* monoclinic Ga11Al (Cm, #8): DFT (r2SCAN) density of states N(E) averaged over approximately E_F ± 0.4 eV 0.227 states/eV per atom, maximum phonon frequency at Γ (simulation cell) 371.1 1/cm
* monoclinic CrY2N (C2/m, #12): DFT (LDA) density of states N(E) averaged over approximately E_F ± 0.4 eV 0.949 states/eV per atom, spin polarization ratio near the Fermi energy -10.04 %, highest spin moment of any atom 3.634 μB
* Sc2HfN2 (Immm): TM density of states N(E) averaged over approximately E_F ± 0.4 eV 0.461 states/eV per atom
* orthorhombic GaY (Cmcm, #63): hybrid DFT (HSE06) density of states N(E) averaged over approximately E_F ± 0.4 eV 0.564 states/eV per atom